Computed values

Task: estimate the HSE06 on r2SCAN geometries result for an O atom (bonded to 2 Ga and 1 Zn at 1.84 to 1.97 Å) in amorphous Ga-Zn oxide (Ga:Zn = 5:1) (defect-free, quenched sample 4) (remark: such values missed their lab check; a learned potential made the glass).
Answer: ¹⁷O quadrupole coupling constant (C_Q) 5.81 MHz

Task: estimate the LAK on r2SCAN geometries result for an O atom (bonded to 2 Ga and 1 Zn; 3.74 Å from the defect) at an O vacancy (charge +2; the missing O was bonded to 2 In and 2 Zn; nearest metals In at 2.4 Å, In at 2.4 Å, Zn at 2.6 Å, Zn at 3.4 Å and Zn at 3.5 Å) in amorphous In-Ga-Zn oxide (In:Ga:Zn = 2:1:3) (remark: such values missed their lab check; a learned potential made the glass).
Answer: ¹⁷O quadrupole coupling constant (C_Q) -4.00 MHz

Task: estimate the HSE06 on r2SCAN geometries result for an O atom (bonded to 3 In and 1 Zn at 2.05 to 2.31 Å) in amorphous In-Zn oxide (In:Zn = 1:1) (defect-free, quenched sample 7) (remark: such values missed their lab check; a learned potential made the glass).
Answer: ¹⁷O quadrupole coupling constant (C_Q) -2.09 MHz

Q: What does LAK on r2SCAN geometries give for an O atom (bonded to 2 In and 1 Ga; 3.99 Å from the defect) (the higher in coupling of 2 such) at an O vacancy holding one H (charge -1; as H on metal; the missing O was bonded to 4 In; nearest metals In at 2.0 Å, In at 2.2 Å, In at 2.4 Å, In at 2.6 Å and Ga at 3.4 Å) in a-InGaO (In:Ga = 2:1) (remark: such values missed their lab check; a learned potential made the glass; it may ionize in a larger cell; metals trap two of the electrons, and in HSE06 such forms are almost never as stable as charge +1; includes a lasting rearrangement of the glass)?
A: The ¹⁷O quadrupole coupling constant (C_Q) is 5.22 MHz.

Q: What does r2SCAN give for an O atom (bonded to 1 In, 2 Ga and 1 Zn; to 1 In and 2 Ga without the defect; 2.52 Å from the defect) at an O vacancy holding two H (charge 0; as two H on metals; the missing O was bonded to 3 Ga and 1 Zn; nearest metals Ga at 1.7 Å, Ga at 2.0 Å, Ga at 2.4 Å, Zn at 2.7 Å and Ga at 3.5 Å) in amorphous InGaZnO_x (In/Ga/Zn molar ratio 1/4/1) (remark: such values missed their lab check; a learned potential made the glass)?
A: The ¹⁷O quadrupole coupling constant (C_Q) is 4.57 MHz and the quadrupolar asymmetry parameter η_Q is 0.50.

Task: estimate the r2SCAN result for an O atom (of a hydroxyl; neighbours Ga at 1.91 Å (which has 4 O), Zn at 2.08 Å (4 O), Zn at 2.18 Å (5 O); H at 0.971 Å; 0.97 Å from the defect) at interstitial H (charge -1; as a hydroxyl; nearest metals Ga at 2.4 Å, Zn at 2.6 Å, Zn at 2.7 Å, Zn at 2.8 Å and Zn at 2.8 Å) in a-GaZnO (Ga:Zn = 1:5) (remark: such values missed their lab check; a learned potential made the glass; metals trap two of the electrons, and in HSE06 such forms are almost never as stable as charge +1; includes a lasting rearrangement of the glass).
Answer: ¹⁷O quadrupole coupling constant (C_Q) -6.58 MHz and quadrupolar asymmetry parameter η_Q 0.74

Q: What does LAK on r2SCAN geometries give for an O atom (bonded to 2 Ga and 2 Zn; 3.73 Å from the defect) at an O vacancy (charge +2; the missing O was bonded to 4 Zn; nearest metals Zn at 2.2 Å, Zn at 2.6 Å, Zn at 2.8 Å, Ga at 3.1 Å and Zn at 3.3 Å) in a-GaZnO (Ga:Zn = 1:2) (remark: such values missed their lab check; a learned potential made the glass; includes a lasting rearrangement of the glass)?
A: The ¹⁷O quadrupole coupling constant (C_Q) is 1.97 MHz.

Q: What does LAK on r2SCAN geometries give for an O atom (bonded to 3 In and 1 Ga; 3.91 Å from the defect) at an O vacancy holding two H (charge 0; as two H on metals; the missing O was bonded to 2 In and 2 Ga; nearest metals Ga at 1.8 Å, In at 2.3 Å, Ga at 2.5 Å, In at 2.6 Å and Ga at 3.5 Å) in a-InGaO (In:Ga = 3:1) (remark: such values missed their lab check; a learned potential made the glass)?
A: The ¹⁷O quadrupole coupling constant (C_Q) is 3.84 MHz.

Q: What does LAK on r2SCAN geometries give for an O atom (bonded to 3 Ga; to 1 In and 3 Ga without the defect; 2.57 Å from the defect) at interstitial H (charge -1; as H on metal; nearest metals Ga at 1.6 Å, In at 2.1 Å, Ga at 2.8 Å, Ga at 2.8 Å and Ga at 2.8 Å) in a-InGaO (In:Ga = 1:2) (remark: such values missed their lab check; a learned potential made the glass; usually not the lowest form at this charge)?
A: The ¹⁷O quadrupole coupling constant (C_Q) is 3.81 MHz.

Q: What does HSE06 on r2SCAN geometries give for an O atom (bonded to 3 Ga; 3.68 Å from the defect) at interstitial H (charge +1; as a hydroxyl; nearest metals Ga at 2.4 Å, Ga at 2.4 Å, Ga at 2.8 Å, Ga at 3.0 Å and Ga at 3.3 Å) in a-Ga2O3 (remark: such values missed their lab check; a learned potential made the glass)?
A: The ¹⁷O quadrupole coupling constant (C_Q) is 6.08 MHz.

Q: What does HSE06 on r2SCAN geometries give for an O atom (bonded to 2 In and 1 Zn at 1.96 to 2.15 Å) in amorphous InGaZnO_x (In/Ga/Zn molar ratio 2/3/1) (quenched sample no. 3, free of defects) (remark: such values missed their lab check; a learned potential made the glass; the sign means little, as η is near 1)?
A: The ¹⁷O quadrupole coupling constant (C_Q) is 3.10 MHz.

Q: What does r2SCAN give for an O atom (bonded to 2 Ga and 1 Zn at 1.84 to 1.98 Å) in amorphous In-Ga-Zn oxide (In:Ga:Zn = 1:3:2) (defect-free, quenched sample 6) (remark: such values missed their lab check; a learned potential made the glass)?
A: The ¹⁷O quadrupole coupling constant (C_Q) is 4.54 MHz and the quadrupolar asymmetry parameter η_Q is 0.85.

Task: estimate the r2SCAN result for an O atom (bonded to 4 Zn at 1.95 to 2.06 Å) in a-InZnO (In:Zn = 1:2) (quenched sample no. 5, free of defects) (remark: such values missed their lab check; a learned potential made the glass).
Answer: ¹⁷O quadrupole coupling constant (C_Q) -2.11 MHz and quadrupolar asymmetry parameter η_Q 0.74

Task: estimate the LAK on r2SCAN geometries result for an O atom (of a hydroxyl; neighbours In at 2.11 Å (which has 5 O), In at 2.12 Å (6 O); H at 0.973 Å; 0.97 Å from the defect) at interstitial H (charge +1; as a hydroxyl; nearest metals In at 2.7 Å, In at 2.7 Å, In at 2.8 Å, Ga at 3.0 Å and Ga at 3.4 Å) in a-InGaO (In:Ga = 1:1) (remark: such values missed their lab check; a learned potential made the glass; the sign means little, as η is near 1).
Answer: ¹⁷O quadrupole coupling constant (C_Q) -5.74 MHz and quadrupolar asymmetry parameter η_Q 0.77

Task: estimate the LAK on r2SCAN geometries result for an O atom (bonded to 1 Ga and 3 Zn; 3.30 Å from the defect) at an O vacancy holding one H (charge -1; as H on metal; the missing O was bonded to 1 Ga and 2 Zn; nearest metals Zn at 1.5 Å, Zn at 2.1 Å, Ga at 2.7 Å, Ga at 2.9 Å and Ga at 3.4 Å) in a-GaZnO (Ga:Zn = 1:1) (remark: such values missed their lab check; a learned potential made the glass; metals trap two of the electrons).
Answer: ¹⁷O quadrupole coupling constant (C_Q) -3.20 MHz

Task: estimate the r2SCAN result for an O atom (bonded to 1 In, 1 Ga and 1 Zn; 3.87 Å from the defect) at interstitial H (charge -1; as H on metal; nearest metals In at 1.8 Å, In at 1.9 Å, In at 3.1 Å, In at 3.3 Å and Ga at 3.4 Å) in amorphous InGaZnO_x (In/Ga/Zn molar ratio 3/1/1) (remark: such values missed their lab check; a learned potential made the glass; usually not the lowest form at this charge).
Answer: ¹⁷O quadrupole coupling constant (C_Q) 4.35 MHz and quadrupolar asymmetry parameter η_Q 0.46

Q: What does HSE06 on r2SCAN geometries give for an O atom (bonded to 4 In; 3.95 Å from the defect) at an O vacancy holding two H (charge +2; as one H on metal and a hydroxyl; the missing O was bonded to 4 In; nearest metals In at 2.1 Å, In at 2.1 Å, In at 2.4 Å, In at 2.6 Å and In at 3.5 Å) in a-In2O3 (remark: such values missed their lab check; a learned potential made the glass)?
A: The ¹⁷O quadrupole coupling constant (C_Q) is 2.72 MHz.

Task: estimate the r2SCAN result for an O atom (bonded to 2 In, 1 Ga and 1 Zn at 1.85 to 2.43 Å) in amorphous InGaZnO_x (In/Ga/Zn molar ratio 3/2/1) (quenched sample no. 8, free of defects) (remark: such values missed their lab check; a learned potential made the glass).
Answer: ¹⁷O quadrupole coupling constant (C_Q) -3.30 MHz and quadrupolar asymmetry parameter η_Q 0.65

Q: What does HSE06 on r2SCAN geometries give for an O atom (bonded to 1 In and 3 Zn at 1.93 to 2.27 Å) in a-InZnO (In:Zn = 2:1) (quenched sample no. 8, free of defects) (remark: such values missed their lab check; a learned potential made the glass; the sign means little, as η is near 1)?
A: The ¹⁷O quadrupole coupling constant (C_Q) is 1.97 MHz.

Task: estimate the HSE06 on r2SCAN geometries result for an O atom (bonded to 4 In at 2.12 to 2.23 Å) in amorphous InGaZnO_x (In/Ga/Zn molar ratio 10/1/1) (quenched sample no. 5, free of defects) (remark: such values missed their lab check; a learned potential made the glass; the sign means little, as η is near 1).
Answer: ¹⁷O quadrupole coupling constant (C_Q) -2.06 MHz

Task: estimate the LAK on r2SCAN geometries result for an O atom (neighbours Ga at 1.87 Å (which has 4 O), Zn at 1.95 Å (4 O), Zn at 2.24 Å (5 O), In at 2.26 Å (6 O); 2.58 Å from the defect) at an O vacancy (charge +2; the missing O was bonded to 1 In, 1 Ga and 2 Zn; nearest metals Zn at 2.2 Å, Zn at 2.4 Å, Ga at 2.5 Å, In at 2.6 Å and Ga at 3.5 Å) in a-InGaZnO4 (remark: such values missed their lab check; a learned potential made the glass).
Answer: ¹⁷O quadrupole coupling constant (C_Q) -1.58 MHz and quadrupolar asymmetry parameter η_Q 0.74

Q: What does r2SCAN give for an O atom (bonded to 4 In at 2.12 to 2.54 Å) in a-InZnO (In:Zn = 5:1) (quenched sample no. 5, free of defects) (remark: such values missed their lab check; a learned potential made the glass)?
A: The ¹⁷O quadrupole coupling constant (C_Q) is 2.96 MHz and the quadrupolar asymmetry parameter η_Q is 0.61.

Q: What does HSE06 on r2SCAN geometries give for an O atom (bonded to 1 In, 1 Ga and 2 Zn; 2.39 Å from the defect) at an O vacancy with one H 3.1 Å away (charge -1; as H on metal; the missing O was bonded to 1 In, 1 Ga and 2 Zn; the metals nearest to the vacant site are In at 1.7 Å, In at 2.1 Å, Zn at 2.2 Å, Ga at 2.7 Å and Zn at 3.2 Å) in amorphous InGaZnO_x (In/Ga/Zn molar ratio 1/1/2) (remark: such values missed their lab check; a learned potential made the glass; metals trap two of the electrons, and in HSE06 such forms are almost never as stable as charge +1; includes a lasting rearrangement of the glass)?
A: The ¹⁷O quadrupole coupling constant (C_Q) is 3.33 MHz.

Q: What does r2SCAN give for an O atom (bonded to 2 Ga and 1 Zn at 1.83 to 1.97 Å) in a-GaZnO (Ga:Zn = 2:1) (quenched sample no. 7, free of defects) (remark: such values missed their lab check; a learned potential made the glass)?
A: The ¹⁷O quadrupole coupling constant (C_Q) is 5.36 MHz and the quadrupolar asymmetry parameter η_Q is 0.32.

Q: What does r2SCAN give for an O atom (bonded to 2 Ga and 1 Zn; 3.71 Å from the defect) at interstitial H (charge +1; as a hydroxyl; nearest metals Zn at 2.4 Å, Ga at 2.4 Å, Zn at 2.6 Å, In at 2.7 Å and Ga at 3.3 Å) in amorphous InGaZnO_x (In/Ga/Zn molar ratio 1/1/4) (remark: such values missed their lab check; a learned potential made the glass; includes a lasting rearrangement of the glass)?
A: The ¹⁷O quadrupole coupling constant (C_Q) is 5.92 MHz and the quadrupolar asymmetry parameter η_Q is 0.13.

Task: estimate the HSE06 on r2SCAN geometries result for an O atom (bonded to 3 In and 1 Ga at 1.86 to 2.39 Å) in amorphous InGaZnO_x (In/Ga/Zn molar ratio 5/1/3) (quenched sample no. 6, free of defects) (remark: such values missed their lab check; a learned potential made the glass).
Answer: ¹⁷O quadrupole coupling constant (C_Q) 4.67 MHz

Q: What does HSE06 on r2SCAN geometries give for an O atom (bonded to 2 In, 1 Ga and 1 Zn; 3.99 Å from the defect) at interstitial H (charge +1; as a hydroxyl; nearest metals Zn at 2.5 Å, In at 2.6 Å, In at 2.7 Å, Zn at 2.9 Å and In at 3.1 Å) in amorphous InGaZnO_x (In/Ga/Zn molar ratio 2/1/2) (remark: such values missed their lab check; a learned potential made the glass)?
A: The ¹⁷O quadrupole coupling constant (C_Q) is -1.70 MHz.

Q: What does r2SCAN give for an O atom (bonded to 1 Ga and 2 Zn at 1.82 to 1.97 Å) in amorphous InGaZnO_x (In/Ga/Zn molar ratio 1/3/6) (quenched sample no. 6, free of defects) (remark: such values missed their lab check; a learned potential made the glass; the sign means little, as η is near 1)?
A: The ¹⁷O quadrupole coupling constant (C_Q) is -4.59 MHz and the quadrupolar asymmetry parameter η_Q is 0.90.

Q: What does HSE06 on r2SCAN geometries give for an O atom (bonded to 1 In and 3 Zn; 3.91 Å from the defect) at interstitial H (charge +1; as a hydroxyl; nearest metals Zn at 2.4 Å, Zn at 2.6 Å, Zn at 2.6 Å, Zn at 2.8 Å and Zn at 2.9 Å) in a-InZnO (In:Zn = 1:5) (remark: such values missed their lab check; a learned potential made the glass; includes a lasting rearrangement of the glass)?
A: The ¹⁷O quadrupole coupling constant (C_Q) is -2.14 MHz.